First-principles data

low-density a-InGaZnO₄ model with ρ = 5.53 g·cm⁻³, O atom (bonded to 2 In and 2 Zn at 1.92 to 2.21 Å), defect-free, quenched sample 7 | r²SCAN (remark: such values missed their lab check; a learned potential made the glass) | electric quadrupole coupling constant C_Q of the O-17 nucleus: -1.05 MHz | quadrupolar asymmetry parameter η_Q: 0.24